Compound  Space group  Case  Functional  Remark  Result  measured
Mo3TiSe8  P-6m2, #187  -  rVV10  -  volume 21.7 Å³ per atom  -
WSe2  P6_3/mmc, #194  fixed WS2 cell  GW (G₀W₀@PBE)  -  calculated VBM–CBM gap 0.97 eV  unstrained WSe2 (2H, P63/mmc): band gap 1.2 eV (bulk, indirect)
Zn6MgO7  Cm, #8  +0.5% (001) biaxial strain  SevenNet-0 (machine-learned potential)  -  energy relative to the unstrained structure 0.244 meV/atom; average in-plane stress (tensile positive) 0.632 GPa  -
KH  Fm-3m  -  HSE06@PBE  -  calculated direct band gap 4.506 eV  -
Ru3MoTa2Si3  Amm2, #38  -  r²SCAN  -  volume 14.4 Å³ per atom  -
ScInNP  P3m1, #156  +0.75% (0001) biaxial strain  HSE  -  calculated VBM–CBM gap 1.62 eV  -
GaAlN2  P3m1  +1% biaxial strain in the (11-20) plane  SevenNet-0 (machine-learned potential)  without LO-TO splitting  maximum zone-center phonon frequency (no LO-TO splitting) 651 cm-1  -
Ni6FeMn  P4/mmm, #123  -2.25% (110) biaxial strain  r²SCAN  -  magnetic moment per atom 1.31 μB/atom  -
ordered Sc0.6In0.2Al0.2N  Cm, #8  fixed Sc3GaAlN5 cell  GGA-PBEsol  -  average nearest-neighbor distance ⟨dNN⟩ 2.119 Å; mean distance d_avg of the 6 nearest atoms from the In site 2.250 Å  -
Cd3Bi2S2Cl8  C2/m  -  r2SCAN+rVV10  -  calculated VBM–CBM gap 2.99 eV  -
AgCrO2  C2/m  -  r²SCAN  -  maximum local spin moment 2.829 μB  -
In6PAs5  Pm  +4.5% shear strain between [001] and [100]  HSE  -  calculated direct band gap 0.417 eV  -
Ga6SbPSe4  C2/m, #12  -  GGA-PBE  -  mean distance d_avg of the 6 nearest atoms from the Se site 2.784 Å  -
Ni2YB2C  I4/mmm, #139  -  GGA-PBE  -  N(E) within ~0.2 eV of EF 0.502 states/eV per atom  -
ordered Cd0.5Zn0.5S  P3m1, #156  -3% (11-20) biaxial strain  GGA-PBEsol  without LO-TO splitting  maximum zone-center phonon frequency (no LO-TO splitting) 340 cm-1  -
Al3Cu2  P-3m1, #164  -  WC  -  calculated VBM–CBM gap 0.00 eV  -